Within r2SCAN with a full core hole, an O atom (neighbours Ga at 1.84 Å (which has 4 O), In at 2.05 Å (4 O), In at 2.20 Å (6 O)) in amorphous InGaZnO4 (cooled at 270 K/ps) (defect-free, quenched sample 2, 1 eV broadening, energy scale calibrated to ZnO's measured peak) (remark: such values missed their lab check; a learned potential made the glass) is found to have an onset of the O K-edge absorption (where the cross-section reaches 0.25 Mb) of 531.82 eV, a centroid of the O K-edge absorption (over 528 to 548 eV) of 538.34 eV, a peak energy of the O K-edge absorption (1st of 3 peaks) of 534.5 eV, a peak energy of the O K-edge absorption (2nd of 3 peaks) of 538.4 eV and a peak energy of the O K-edge absorption (3rd of 3 peaks) of 545.9 eV. An O atom (bonded to 2 Ga and 1 Zn; 3.16 Å from the defect) at interstitial H (charge +1; as a hydroxyl; nearest metals Zn at 2.4 Å, In at 2.5 Å, In at 2.8 Å, Ga at 2.9 Å and Zn at 2.9 Å) in amorphous multicomponent oxide with In, Ga and Zn cations in a mole ratio of 1:3:2 was studied in DFT-r2SCAN (remark: such values missed their lab check; a learned potential made the glass), where its quadrupole coupling C_Q of ¹⁷O equals 4.48 MHz and its field-gradient asymmetry η equals 0.80. Within RPBE ΔSCF on r2SCAN+rVV10 geometries, a surface Ru atom (bonded to 6 Al and 4 Ru, and to 3 C and Ru of the adsorbate; 0.4 Å above the adsorbate-free surface's top heavy atom) beside reacted (benzene)(1,3-cyclohexadiene)ruthenium (split into C12H13Ru (on Al and Ru) and H (on Ru)) on clean RuAl(110) slab (coverage 1.00 per nm²) (remark: its lab check passed, but had no case like this; its calibration, in a metal, may not carry over; other products may be lower) is found to have a core-level Ru 3d5/2 binding energy (from the Fermi level, calibrated to one measured line) of 279.36 eV. Within DFT-HSE06, an O atom (bonded to 1 H at 0.97 Å and 2 Hf at 2.23 to 2.25 Å; bonded to the added H; at the interface) at interstitial H (charge +1; 0.4 Å into the amorphous HfO2 from the interface) in a stack of a-HfO2/a-InGaZnO4 stack (remark: one small model of the interface; includes a wider rearrangement of the stack) is found to have an intrinsic-atomic-orbital (IAO) charge of O (ground state) of -0.78 e. the homogeneous gas reaction SiCl4 + SiH2 → SiH2ClSiCl3 (bond insertion) was studied in PW6B95-D3(BJ)//ωB97X-D3(BJ), where its reaction enthalpy at 298 K equals -232.4 kJ/mol. gaseous CHI⁻ (doublet, anion of: iodomethylene) was studied in ωB97X-D3(BJ), where its Hirshfeld charge on the C atom equals -0.52 e, its Hirshfeld charge on the H atom equals -0.05 e, its Hirshfeld charge on the I atom equals -0.43 e, its Hirshfeld spin population on the C atom equals 0.84, its Hirshfeld spin population on the H atom equals 0.06 and its Hirshfeld spin population on the I atom equals 0.10. the Se–Ta pair (neutral atoms, isolated) (lowest electronic state found, spin-unrestricted) was studied in scalar-relativistic r2SCAN, where its net number of unpaired spins (0.35 Å apart) equals 1, its net number of unpaired spins (0.4 Å apart) equals 1, its net number of unpaired spins (0.45 Å apart) equals 1, its net number of unpaired spins (0.5 Å apart) equals 1, its net number of unpaired spins (0.6 Å apart) equals 1 and its net number of unpaired spins (0.7 Å apart) equals 1. The Ti_Si defect in 4H-SiC (4H polytype, charge 0, on the Si site with 4 C at 1.88 to 1.89 Å, atom: C with 4 Si at 1.90 to 1.91 Å, 3.1 Å from the defect) was studied in DFT-r2SCAN, where its Bader charge of C (ground state) equals -2.73 e and its change in the Bader charge of C (from the perfect crystal) equals 0.00 e.